We ran r2SCAN+rVV10 on orthorhombic Fr3PaTe4 (#65) and found that its tellurium 5p band centre (filled states only, valence band top at zero) is -1.45 eV.
When monoclinic CsBi4Te6 (#12) is calculated with r2SCAN+rVV10, the tellurium 5s band centre (filled states only, valence band top at zero) is -10.84 eV, the Te 5p orbital occupancy per atom is 4.4 and the tellurium 5p band centre (filled states only, valence band top at zero) is -2.33 eV.